First-principles data

r2SCAN+rVV10 predicts that the reaction Si-H* + MoO2Cl2 → Si-(MoO2Cl2·H)* on Si(110), with one H on each top Si atom (1.25 nm² cell) has a H–Mo bond length of the newly formed bond in the product of 1.69 Å and an O–Si bond length of the newly formed bond in the product of 1.68 Å. optB88-vdW//r2SCAN+rVV10 predicts that bis(ethylcyclopentadienyl)ruthenium adsorbed on a full inhibitor layer of butanoic acid (bound by nPrCOOH + NH2* → C4H7O2* + NH3; 4.3 per nm²), less one molecule per cell, on amorphous Si3N4 with surface densities of 4.3 NH2 and 4.3 NH per nm² (in-plane cell area 1.16 nm²) (remark: not checked against measurements; one patch of a glass that a learned potential made; the slab has a lower form) has an adsorption energy for molecular (undissociated) adsorption, negative if favourable of -1.01 eV. r2SCAN+rVV10 gives the reaction Si-O + HF → Si-F + H-O of one molecule with one Si-O bond in densified a-SiO2 (search over bonds of this kind, lowest result) (remark: this method missed its lab check on reaction energies; the glass is a bond-switching model) a reaction energy ΔE referenced to the isolated molecule and the bare glass, negative if favorable of -1.23 eV. one-shot HSE06 on r2SCAN+rVV10 orbitals and geometries gives an unsupported (100) slab of rutile TiO2 (space group P42/mnm) containing 6 cation layers (2×2 in-plane cell, uptake of 3 HF per face per 54 Å²) (remark: not checked against measurements; sensitive to the arrangement of H) an IP − IP_bare (each from the bulk valence band edge and averaged over both faces) of -0.06 eV. HSE06 on r2SCAN geometries gives an O atom (bonded to 1 Ga and 3 Zn; 2.85 Å from the defect) at interstitial H (charge -1; as H on metal; nearest metals Zn at 1.6 Å, In at 2.5 Å, Zn at 2.7 Å, Zn at 3.0 Å and In at 3.1 Å) in a-InGaZnO4 (low density, 4.75 g/cc) (remark: such values missed their lab check; a learned potential made the glass; usually not the lowest form at this charge; includes a lasting rearrangement of the glass) a ¹⁷O C_Q of -1.31 MHz. HSE06 (relaxed in HSE06) predicts that F on O's site in amorphous In-Zn oxide (In:Zn = 1:2) (at an O site originally bonded to Zn at 1.92 Å, Zn at 1.99 Å, Zn at 2.08 Å, In at 2.10 Å, Fermi level at the conduction band minimum, against ½F2 and ½O2) (remark: a learned potential made the glass; not checked against measurements; one site in one model) has an E_f (q = -1) of 0.89 eV. HSE06 on r2SCAN+rVV10 geometries predicts that Mg/Hf co-substituted GaN in the layered hexagonal phase, kept flat, with cation-site fractions of 12.5% and 12.5%, respectively (zero pressure, one Ga36Mg6Hf6N48 SQS) (remark: not checked against measurements) has a highest occupied level relative to that of the wurtzite phase, aligned at the anions of 0.44 eV and a conduction band minimum relative to that of the wurtzite phase, anion-aligned of 0.08 eV. RPBE-D3//r2SCAN+rVV10 gives H2S on the bare (11-20) face of 4H-SiC (coverage 0.93 per nm², reacted: split into SH (on Si) and H (on C), 1 S-H bond opened) (remark: the same calculation in r2SCAN+rVV10 missed its lab check; other products may be lower) a reactive adsorption energy E_ads vs. gas-phase adsorbate (more negative = stronger binding) of -2.89 eV.